Computed values

- ordered Sc$_{0.5}$Ga$_{0.5}$N in R$\bar{3}$m, No. 166: r2SCAN lowest zone-center optical phonon frequency (negative if imaginary) 138.3 cm-1, ⟨ε$_{∞}$⟩ 8.047, isotropically averaged refractive index n(λ → ∞) 2.837, birefringence n$_{∥}$ − n$_{⊥}$ relative to the optic axis -0.060
- tin silicide SnSi$_{2}$ in I$\bar{4}$m2, No. 119, (110) biaxial strain, ε = +0.8%: PBEsol lowest zone-center optical phonon frequency (negative if imaginary) 61.54 cm-1
- CaCdSSe in Pmm2, No. 25: revPBE lowest zone-center optical phonon frequency (negative if imaginary) 48.87 cm-1
- trigonal Te in P3121, -0.75% biaxial strain in the (10-10) plane: PBE lowest zone-center optical phonon frequency (negative if imaginary) 81.43 cm-1
- HfMoN2 in P-6m2: SevenNet-0 (machine-learned potential) lowest zone-center optical phonon frequency (negative if imaginary) 72.69 cm-1
- zirconium orthosilicate in I$\bar{4}$m2, No. 119: PBEsol lowest zone-center optical phonon frequency (negative if imaginary) 162.2 cm-1, ⟨ε$_{∞}$⟩ 4.126; vs expt.: ZrSiO4 (phase not stated): electronic permittivity = 3.8 (from refractive index squared)
- alpha-nickel monosulfide, (11$\bar{2}$0) biaxial strain, ε = +1.2%: PBEsol lowest zone-center optical phonon frequency (negative if imaginary) 85.36 cm-1
- lanthanum nickel titanium sulfide La$_{2}$NiTiS$_{6}$ in Fm$\bar{3}$m, No. 225: MACE-MPA-0 (machine-learned potential) lowest zone-center optical phonon frequency (negative if imaginary) -151.1 cm-1
- Fe$_{2}$PtNi intermetallic in Cmmm, No. 65: EAM (force field) lowest zone-center optical phonon frequency (negative if imaginary) 89.66 cm-1
- hafnium zirconium niobium nitride Hf$_{2}$Zr$_{2}$NbN$_{5}$ in I4/mmm, No. 139: PET-OMat-S (machine-learned potential) lowest zone-center optical phonon frequency (negative if imaginary) 74.44 cm-1
- fluorite-type Al$_{2}$Cu in Fm$\bar{3}$m, No. 225, at 5 GPa: PBEsol lowest zone-center optical phonon frequency (negative if imaginary) 289.0 cm-1
- NaAg$_{2}$PS$_{4}$ in I$\bar{4}$2m, No. 121: SevenNet-l3i5 (machine-learned potential) lowest zone-center optical phonon frequency (negative if imaginary) 27.70 cm-1
- lead zirconium tin oxide Pb$_{2}$ZrSnO$_{6}$ in Pmm2, No. 25: SevenNet-0 (machine-learned potential) lowest zone-center optical phonon frequency (negative if imaginary) -77.41 cm-1
- θ-CuGa$_{2}$, (001)-plane biaxial strain: -2.25%, cell clamped out of plane: MACE-MPA-0 (machine-learned potential) lowest zone-center optical phonon frequency (negative if imaginary) 76.10 cm-1
- RbN2 in I4/mmm, -1.5% biaxial strain in the (100) plane: PET-OMat-S (machine-learned potential) lowest zone-center optical phonon frequency (negative if imaginary) 134.5 cm-1
- HfSSe, 2D sheet, +3.2% uniaxial strain along the shortest lattice vector, other dimensions fixed: PBE lowest zone-center optical phonon frequency (negative if imaginary) 98.94 cm-1
- gallium(III) nitride: GFN1-xTB (tight binding) lowest zone-center optical phonon frequency (negative if imaginary) 97.05 cm-1
- NiIn2 in P-3m1: PBE lowest zone-center optical phonon frequency (negative if imaginary) 60.43 cm-1
- PbGeSi$_{4}$ in Imm2, No. 44: PET-MAD-S 1.6 (machine-learned potential) lowest zone-center optical phonon frequency (negative if imaginary) 65.84 cm-1
- ordered PtGe$_{0.375}$Si$_{0.625}$ in Pm, No. 6: PET-MAD-S 1.6 (machine-learned potential) lowest zone-center optical phonon frequency (negative if imaginary) -25.39 cm-1
- iron cobalt oxide FeCoO$_{2}$ in P3m1, No. 156: MACE-MPA-0 (machine-learned potential) lowest zone-center optical phonon frequency (negative if imaginary) 47.49 cm-1
- MoSi2-type Au$_{2}$Al in I4/mmm, No. 139, -1% [001] uniaxial strain: PBEsol lowest zone-center optical phonon frequency (negative if imaginary) 94.25 cm-1
- IrO2 in P42/mnm, +1% biaxial strain in the (110) plane: PBE lowest zone-center optical phonon frequency (negative if imaginary) 170.7 cm-1
- ordered Mg$_{0.75}$Zn$_{0.25}$O in Pm$\bar{3}$m, No. 221, (001)-plane biaxial strain: +2%, cell clamped out of plane: PET-OMat-S (machine-learned potential) lowest zone-center optical phonon frequency (negative if imaginary) 161.0 cm-1